First-principles data

## NaInO2 (R-3m, No. 166)
GGA-PBEsol results
mean atomic volume: 12 Å^3/atom